Simulation summary

Formula & Case & Method & Remark & Transition-state Bader charge of the reacting Cu atom [e] & Transition-state Bader charge of the reacting N atom [e] & Transition-state Bader charge of the reacting Ta atom [e] & Transition-state Bader charge of the reacting Cl atom [e] \\
\hline
clean Cu(111) & reaction [C6H6N]* + TaCl5 → Cl* + [C6H6N]TaCl4 at a full inhibitor layer of aniline (bound by aniline → C6H6N* + ½ H2; 5.4 per nm²), less one molecule per cell,, surface cell area 1.48 nm² & r2SCAN+rVV10 & an unconfirmed saddle & 0.11 & -1.19 & 2.34 & -0.59 \\